| Crystal | Space group | System | Theory | Result |
|---|---|---|---|---|
| tetragonal KGaGeO4 | I-4, tetragonal | ε_[110] = -2%, uniaxial | CHGNet 0.3.0 (machine-learned potential) | volume 17.1 Å³ per atom |
| cubic Sc2PdCu | Fm-3m, cubic | - | PBEsol | formation energy -0.58 eV per atom |